Calculated properties

Task: estimate the r2SCAN+rVV10 result for Fm-3m CaO(100) on I4/mmm La2O2Te(101).
Answer: work of separation W_sep 0.763 J/m2, minimum distance across the interface d_min 2.43 Å and interfacial dipole shift 0.110 eV

Task: estimate the r2SCAN+rVV10 result for a Ru (0001) coating on In2O3 (01−12) (corundum type) (remark: this method failed a lab check: a work of adhesion's change between two substrates).
Answer: work of separation W_sep 2.29 J/m2, metal–substrate work of adhesion W_a (not exceeding 2σ_metal) 2.29 J/m2 and wetting angle 107 deg

Q: What does r2SCAN+rVV10 give for γ′-Cu3Al (021) grown on hexagonal TaB2 (10-11)?
A: The work of separation W_sep is 3.00 J/m2, the minimum distance across the interface d_min is 2.13 Å and the contact potential difference Φ(Cu3Al) − Φ(TaB2) is 0.378 eV.

Task: estimate the r2SCAN+rVV10 result for F-43m BeTe(110) on Fd-3m Ge(110).
Answer: work of separation W_sep 1.60 J/m2, minimum distance across the interface d_min 2.24 Å and interfacial dipole shift -0.406 eV

Task: estimate the r2SCAN+rVV10 result for trigonal MgBr2 (0001) grown on cubic GaN (100).
Answer: work of separation W_sep 0.299 J/m2, minimum distance across the interface d_min 2.89 Å and interfacial dipole shift -0.797 eV

Q: What does r2SCAN+rVV10 give for bcc K (110) grown on hexagonal NiSb (10-10)?
A: The work of separation W_sep is 1.23 J/m2, the minimum distance across the interface d_min is 3.20 Å and the contact potential difference Φ(K) − Φ(NiSb) is -2.33 eV.

Task: estimate the r2SCAN+rVV10 result for cubic BaF2 (110) grown on tetragonal CuInS2 (110).
Answer: work of separation W_sep 0.550 J/m2, minimum distance across the interface d_min 2.09 Å and interfacial dipole shift -2.05 eV

Task: estimate the r2SCAN+rVV10 result for P63/mmc Mg(0001) on Im-3m Fe(111).
Answer: work of separation W_sep 2.55 J/m2, minimum distance across the interface d_min 2.58 Å and contact potential difference Φ(Mg) − Φ(Fe) 0.0137 eV

Q: What does r2SCAN+rVV10 give for cubic ZnSe (100) grown on orthorhombic BaZnF4 (010)?
A: The work of separation W_sep is 0.436 J/m2, the minimum distance across the interface d_min is 2.06 Å and the interfacial dipole shift is 0.972 eV.

Q: What does r2SCAN+rVV10 give for cubic LuPd (100) grown on cubic CaO (100) (remark: this method failed a lab check: work of separation)?
A: The work of separation W_sep is 1.64 J/m2.

Q: What does r2SCAN+rVV10 give for cubic NiAl (110) grown on tetragonal GeO2 (100), lattice match 2 (remark: this method failed a lab check: work of separation)?
A: The work of separation W_sep is 1.09 J/m2.

Task: estimate the r2SCAN+rVV10 result for cubic SiGe (110) grown on tetragonal Ba2ZrO4 (001).
Answer: work of separation W_sep 0.864 J/m2, minimum distance across the interface d_min 1.63 Å and interfacial dipole shift 3.12 eV

Q: What does r2SCAN+rVV10 give for hexagonal Ho (10-10) grown on rock-salt MgO (100), lattice match 2 (remark: this method failed a lab check: work of separation)?
A: The work of separation W_sep is 1.00 J/m2.

Task: estimate the r2SCAN+rVV10 result for BL Mg2Al2Se5 (remark: this method failed a lab check: work of separation).
Answer: ideal work of separation 0.240 J/m2

Task: estimate the r2SCAN+rVV10 result for Fd-3m Si(110) on Pbam Bi2Al4O9(010).
Answer: work of separation W_sep 1.35 J/m2, minimum distance across the interface d_min 1.65 Å and interfacial dipole shift 1.81 eV

Q: What does r2SCAN+rVV10 give for InSe (0001) (P6_3/mmc) grown on monoclinic SrAl4O7 (100)?
A: The work of separation W_sep is 0.296 J/m2, the minimum distance across the interface d_min is 2.91 Å and the interfacial dipole shift is 0.237 eV.